Calculated properties

rev-vdW-DF2 run on Ru(0001) with no preadsorbed species, band of the symmetric N-C stretch of CH3 bonded to N (4 modes per cell) at the reacting site after the step Hf(NMe2)4 → Hf(NMe2)3* + NMe2*, 1.0 nm² cell (remark: not checked against measurements; the product may have lower forms) finished: IR intensity per cell with the field normal to the surface = 44 km/mol
r²SCAN+rVV10 run on beta-Ga2O3 (010) (clean surface), surface O atom (bonded to 2 Ga, and to Al of the adsorbate; level with the adsorbate-free surface's top heavy atom) beside reacted AlEt3 (split into C4H10Al (on Ga and O) and C2H5 (on Ga)), coverage 0.73 per nm² (remark: the surface is metastable, as it has a lower form; other products may be lower) finished: shortest O–Ga bond length = 1.90 Å, largest bonded O–Ga distance = 1.93 Å, O–Al bond length to the adsorbate = 1.76 Å
BEEF-vdW on rescaled rev-vdW-DF2 geometries run on Rh substituting for one Nb atom in the first layer of the Nb(110) surface (remark: the same calculation in rev-vdW-DF2 missed its lab check on pure metals) finished: substitutional energy of Rh at the Nb site (μ_Rh and μ_Nb from the pure solids) = -1.25 eV, solute segregation energy (zero at the corresponding site 4.6 Å deep, negative where this site is more stable) = 0.06 eV
RPBE//rev-vdW-DF2 run on the reaction AlI3* → AlI2* + I* on Al-terminated Al3Ta(110) precovered with 7.2 Br per nm², 1.4 nm² cell (remark: the surface itself rearranges; the layer rearranges into a lower form than its reference; an adsorbed state may be short-lived; the layer has a lower arrangement that the search missed; counts from the reactant's rearranged layer; may include a further rebuilding of the surface) finished: E_a from the adsorbed reactant = 0.98 eV
transition-state theory on rev-vdW-DF2//r²SCAN+rVV10 run on chlorinated (-111) surface of monoclinic HfO2, with 2.3 terminal and 6.9 bridging Cl per nm², etch step *HfCl2 + *O + HF(g) + HF(g) → *HfCl2-F + *O-H + HF(g), where F is shared with Hf (HF splitting its H-F bond over HfCl2 and O, with a second HF as the proton's relay), at a site where one Hf atom starts bonded to O at 1.98, O at 2.03, O at 2.06, O at 2.17, O at 2.31, Cl at 2.42, Cl at 2.73 Å, 1.31 nm² cell (remark: not checked against measurements; a higher saddle may lie on the way; includes the strain of a crowded layer) finished: log10 of the first-order rate constant in s⁻¹ for reaction of the adsorbed reactant at 25 °C = -10.7, log10 of the first-order rate constant in s⁻¹ for reaction of the adsorbed reactant at 250 °C = -1.7, log10 of the first-order rate constant in s⁻¹ for reaction of the adsorbed reactant at 600 °C = 3.0
r²SCAN+rVV10 run on amorphous GeO2 network, reaction Ge-O + HBr → Ge-Br + H-O of one molecule with one Ge-O bond, at one 1.75 Å bond picked for a low transition state, with the attacked Ge bonded to 4 O, and the leaving O to 2 Ge at an angle of 127° to the bond (remark: not checked against measurements; a learned potential made the glass) finished: ΔE(free molecule + empty glass → pre-reaction complex) = -0.52 eV
ωB97X-D3(BJ) run on reactant complex of the gas-phase ligand exchange InCl3 + Si(CH3)3(N(CH3)2) → In(N(CH3)2)Cl2 + SiCl(CH3)3, singlet finished: S − ΣS(free reactants) at 298 K, 1 bar = -194.5 J/(mol K), sum of Hirshfeld atomic charges Σq over the fragment from reactant 1 = -0.31 e
PBEsol run on In solute at the Σ9 (111)/(-1-15)[1-10] asymmetric tilt GB in fcc Cu, one solute atom per 1.00 nm² (remark: only its sign in r2SCAN was checked against measurements) finished: solute-induced change in the work of separation per solute atom in the Rice-Wang model, solute staying where cleavage leaves it (negative = embrittling) = -0.54 eV
LDA run on layered hexagonal (held flat) AlN with Mg on 8.33% of the cation sites and Sn on 8.33% of the cation sites, stress-free, one quasi-random Al40Mg4Sn4N48 cell (remark: not checked against measurements) finished: total energy difference with respect to the wurtzite phase = 186.0 meV per formula unit
rev-vdW-DF2 run on adsorbed CHCHCCHC on the silicon-terminated (210) surface of HfSi (indexed with b < c < a) (remark: this method missed its lab check) finished: ΔE_form (ref. CH4(g) and H2(g)) = 5.45 eV
optB88-vdW//rev-vdW-DF2 run on reaction CN* → C* + N* on Al/Cu-terminated η2-CuAl(001) (axes b < c < a) (remark: the same calculation in rev-vdW-DF2 missed its lab check) finished: E_a from the adsorbed reactant = 2.76 eV
r²SCAN run on Hf diffusion along the coincidence interface of Cu(111) with Ta-terminated WC-type TaN(0001), matched at 4:3 surface cells, rotated by 30°, TaN strained by -0.6% and -0.6% (remark: this method missed its lab check; an idealized interface) finished: energy penalty for substitutional occupancy by Hf relative to its most stable state there = 0.00 eV, relative stability of the Hf_Cu–V_Cu pair (energy above the most stable Hf state there) = 0.06 eV, interstitial or interstitialcy Hf defect energy, with the most stable Hf state there as zero = 0.66 eV
optB86b-vdW on r²SCAN geometries run on cubic AlOs (space group Pm-3m, #221), cadmium diffusing by the vacancy mechanism, on Al's site, paired with a vacancy of Al (remark: not checked against measurements; an upper bound; activation energies built on it missed their lab check) finished: migration barrier in all three dimensions = 3.83 eV, peak energy of the highest impurity–vacancy exchange step, measured from the most strongly bound impurity–vacancy pair = 3.68 eV
HISS run on an O vacancy near the interface of Al2O3/SiO2 on Si(001), 0.9 Å into the amorphous SiO2 from interface 4, the lower (001) face of Si against SiO2, at a site bonded to 2 Si, Fermi level at the VBM of Si, against O2 molecules (remark: one site in one model; not checked against measurements) finished: ΔE_f, charge state 0 = 5.57 eV
LAK on r²SCAN geometries run on amorphous Ga-Zn-O with Ga:Zn = 5:1, H atom (of a hydroxyl; nearest O at 1.054 and 1.44 Å; its O has Ga at 1.83 Å (which has 4 O), Ga at 1.92 Å (3 O)) at interstitial H (charge -1; as a hydroxyl; nearest metals Ga at 2.3 Å, Ga at 2.4 Å, Ga at 2.6 Å, Ga at 2.7 Å and Zn at 3.1 Å) (remark: such values missed their lab check, which had only other elements; a learned potential made the glass; metals trap two of the electrons) finished: nuclear quadrupole coupling constant C_Q of ²H = 0.095 MHz, electric field gradient asymmetry parameter = 0.24
rev-vdW-DF2 run on bare WC(0001), ending in W, ordered monolayer of the thiol C8H18S (R-SH → RS* + ½ H2, R = octyl), 4.55 molecules per nm², 1 per cell finished: number of gauche defects in the tails = 0 per cell, ⟨N_bonds⟩ (molecule–surface) = 3 per molecule, mean molecule–substrate sulfur–tungsten bond distance = 2.50 Å